r2SCAN+rVV10//rev-vdW-DF2 predicts that an adlayer of dmpd on Ru(10-11) (1.59 nm² cell, dmpd: 2,4-dimethylpentadienyl) (remark: not checked against measurements; a forced packing, past saturation) has a mean formation energy per adsorbate at 3.2 per nm², against CH4(g) and H2(g) of 5.73 eV and a mean formation energy per adsorbate at 3.8 per nm², against CH4(g) and H2(g) of 6.44 eV.